compound	symmetry	system	functional	calculated E<sub>gap</sub> [eV]
CoNi4Ag3	Cmmm	-	HSE06	0.0
YRuSb2	P4/nmm	-	HSE12s	0.0
lithium chromium bromide (LiCrBr<sub>4</sub>)	P2/m, monoclinic	-	rVV10	1.0
intermetallic MnFe<sub>3</sub>Ni(11-20) surface	R3m, rhombohedral	4.8 Å film	HSE06	0.0